First-principles data

Calculations on the zirconium rhodium germanide ZrRhGe (space group #62) (r²SCAN geometry, b < a < c setting) with LAK yield a ρλ along the a axis at constant λ of 23.7 ×10⁻¹⁶ Ω m², a (ρ₀λ)_b, constant mean free path of 15.2 ×10⁻¹⁶ Ω m², a product of bulk resistivity and electron mean free path for current along c, with constant mean free path of 14.9 ×10⁻¹⁶ Ω m² and a product of bulk resistivity and electron mean free path ρ0λ (constant λ, conductivity averaged over directions) of 17.1 ×10⁻¹⁶ Ω m².

With LAK, we obtain for hexagonal Laves phase CaMg2 (r2SCAN lattice parameters and atomic positions) a ρλ along the a axis at constant λ of 18.1 ×10⁻¹⁶ Ω m², a product of bulk resistivity and electron mean free path for current along c, with constant mean free path of 16.7 ×10⁻¹⁶ Ω m² and a product of bulk resistivity and electron mean free path ρ0λ (constant λ, conductivity averaged over directions) of 17.6 ×10⁻¹⁶ Ω m².